First-principles data

Compound; Space group; System; Functional; Remark; Result
Bi2Ag4Ca; R-3m, no. 166; neutral interstitial Bi, cell size N_atoms = 28; PBE; -; maximum change in position of a host atom 1.996 Å
ZnMgSe2 (10-10) surface; R-3m, no. 166; t_film = 7.7 Å; revPBE+D3(BJ); doubtful: it includes the strain energy of another functional's geometry; γ_surf 1.11 J/m2